Formula; Symmetry; Theory; Volume [Å³ per atom]
BaSi6ON8; Imm2; DFT-r2SCAN; 11.9